Computed values

* MgAg₂SiS₄ (I-4, no. 82): BLYP (remark: without LO-TO splitting) highest phonon wavenumber at q = 0 (without LO–TO splitting) 450 cm^-1
* TaSbO₅ (I4mm, no. 107): SevenNet-0 (machine-learned potential) (remark: without LO-TO splitting) highest phonon wavenumber at q = 0 (without LO–TO splitting) 996 cm^-1